Within r²SCAN, a neutral Se-on-S antisite (site 1 of 3) in Hf4S3Se3Te2 (P1) (24-atom cell) is found to have a density of states within about 0.4 eV of the Fermi level of 0.144 states/eV per atom.